Computed values

| formula | space group | system | method | remark | result |
|---|---|---|---|---|---|
| Ag ad-cluster of 6 atoms on Rh(111) | - | most stable configuration found, no reaction with the surface | GGA-PBEsol | the same calculation in r2SCAN+rVV10 missed its lab check | cluster binding energy per atom vs. separated adatoms on the surface (positive = bound) 0.27 eV; dissociation energy for loss of one atom as an isolated adatom 0.41 eV; per-atom energy with the bulk metal as zero 0.02 eV; E_b = (E_slab + n E_atom − E_cluster/slab)/n 3.06 eV; E_4 + E_2 − E_N (adsorbed clusters, N the total number of atoms) 0.62 eV; E_3 + E_3 − E_N (adsorbed clusters, N the total number of atoms) 0.58 eV |
| TS3, acid (H3O⁺) hydrolysis of the Si-O bond of SiF3-OSi(OH)3 (SiO2 cluster), aq. | - | 6 further explicit waters, etchant at 1 mol/L, associative path; at this point: Si-O breaks | ωB97M-V/SMD//B3LYP-D4 | - | Wiberg bond index of the Si–O bond to the leaving group 0.26; charge of the central Si in Knizia's intrinsic atomic orbital scheme 2.05 e; IAO charge on the leaving O -0.88 e |
| Aurivillius-phase SrBi2Ta2O9 | Cmc21 | Pt on Ta's site | HSE06 | - | zero-phonon energy for electron capture at a centre of charge 0 2.76 eV; lattice relaxation energy for electron capture by the 0 charge state 1.00 eV; avg. phonon energy (e⁻ capture at q = 0) 59 meV; lower limit on the Huang–Rhys factor for electron capture by a center of charge 0 16.9; classical electron capture barrier for charge state 0 0.77 eV; luminescence peak if a centre of charge 0 captures an electron radiatively 1.76 eV |
| interstitial N near the interface of amorphous Al2O3 on amorphous InGaZnO4 | - | 1.1 Å into the amorphous InGaZnO4 from interface 1, bonded to 1 Ga + 2 O at charge +3, bonded to 1 Al + 1 Ga + 1 O + 1 Zn at charge -1 | HSE06 | one site in one model; the glass itself may hold the carrier; a lower electronic state wasn't relaxed; this method missed its lab check | +1/0 trap level above the valence band edge of amorphous InGaZnO4 2.31 eV; conduction band minimum of amorphous InGaZnO4 minus the (+1/0) charge transition level 0.32 eV; +1/0 trap level above the valence band edge of amorphous Al2O3 1.91 eV; conduction band minimum of amorphous Al2O3 minus the (+1/0) charge transition level 3.53 eV |
| P adatom on Cu(110) | - | - | transition-state theory on r2SCAN+rVV10 | this method missed its lab check on barriers | hopping rate per path in the easiest direction at 25 °C 340000 s⁻¹; hopping rate per path in the easiest direction at 100 °C 9e+06 s⁻¹; hopping rate per path in the easiest direction at 250 °C 3.8e+08 s⁻¹; hopping rate per path in the easiest direction at 400 °C 3e+09 s⁻¹ |
| the gas-phase protolysis Rh(hfac)(CO)2 + (CH3)3CNH2 → Rh((CH3)3CNH)(CO)2 + Hhfac | - | Hhfac: hexafluoroacetylacetone (enol), hfac: hexafluoroacetylacetonate | collision-limit rate theory on ωB97M-V//ωB97X-D3(BJ) | this method missed its lab check on rates; no saddle was found, and the real rate may be far lower | log10 of an upper bound on the high-pressure-limit rate coefficient in cm³ molecule⁻¹ s⁻¹ at 100 °C -30.7; log10 of an upper bound on the high-pressure-limit rate coefficient in cm³ molecule⁻¹ s⁻¹ at 200 °C -25.9; log10 of an upper bound on the high-pressure-limit rate coefficient in cm³ molecule⁻¹ s⁻¹ at 300 °C -22.8; log10 of an upper bound on the high-pressure-limit rate coefficient in cm³ molecule⁻¹ s⁻¹ at 400 °C -20.6 |
| solid tungsten formation via WCl5(g) + 5/3 NH3(g) → W(s) + 5/6 N2(g) + 5 HCl(g) | - | - | ωB97M(2) with measured sublimation enthalpies | the same calculation in ωB97M-V missed its lab check | ΔH_rxn(298 K) 1.10 eV |
| hydroxylated (1-102) surface of α-Al2O3 with OH coverages of 4.1 nm⁻² (terminal) and 4.1 nm⁻² (bridging) | - | O atom (in C5H7O2; bonded to C, and to Al of the surface; accepting an H bond from O; O-C 1.28 Å, O-surface Al 1.99 Å) of reacted acetylacetone (enol) (split into C5H7O2 (on Al) and H (on O)), coverage 0.82 × 10¹⁴ cm⁻² | r2SCAN ΔSCF on r2SCAN+rVV10 geometries | not checked against measurements; other products may be lower | O 1s binding energy shift relative to O bonded to C in gas-phase acetylacetone 0.09 eV; initial-state part of the O 1s shift (relative to O bonded to C in gaseous Hacac) 1.23 eV; ΔBE_fs(O 1s) relative to O bonded to C in gas-phase Hacac -1.14 eV |
| wz-ZnO:Li,Ga with 25% Li and 25% Ga as percentages of all cation sites | - | zero pressure, single Zn24Li12Ga12O48 SQS realization, uniform (no nucleation or domain walls) switching through the layered hexagonal structure | r2SCAN+rVV10 | - | cell volume per cation at the saddle point 21.53 Å³; lattice parameter ratio c/a of the transition-state structure 1.274; calculated E_gap (at the transition state) 0.91 eV |
| alpha-BeO | - | Nb-for-Be substitution | DD-RSH-CAM | - | minimum Nb–O interatomic distance in charge state 0 2.03 Å; off-centre displacement of the Nb atom at charge 0 0.25 Å; minimum Nb–O interatomic distance in charge state -1 2.03 Å; off-centre displacement of the Nb atom at charge -1 0.45 Å; minimum Nb–O interatomic distance in charge state -2 2.01 Å; off-centre displacement of the Nb atom at charge -2 0.62 Å |
| interstitial Co in amorphous ZrSiO4 | - | charge q = 0, average of all cells | r²SCAN | a learned potential made the glass; charge or spin leaves the guest in some cells | Q_Bader(Co) at the saddle point of the migration path 0.59 e; total spin magnetic moment at the top of the migration barrier 1 μB; minimum Co–neighbour separation at the saddle point of the migration path 1.91 Å; strain energy of the glass at the transition state of migration 1.09 eV |
| clean bixbyite In2O3(111) surface | - | C atom (bonded to 3 H and N; one of 2 alike) of intact adsorbed SiMe3(NMe2), coverage 0.56 × 10¹⁴ cm⁻² | r2SCAN ΔSCF on r2SCAN+rVV10 geometries | not checked against measurements | ΔE_B(C 1s) relative to C bound to one N and 3 H in gaseous (CH3)3SiN(CH3)2 0.28 eV; initial-state C 1s binding-energy shift vs. C bound to 3 H and N in gas-phase (dimethylamino)trimethylsilane (DMATMS) 1.59 eV; final-state term of ΔE_B(C 1s) relative to C bonded to 3 H and N in gaseous (CH3)3SiN(CH3)2 -1.31 eV |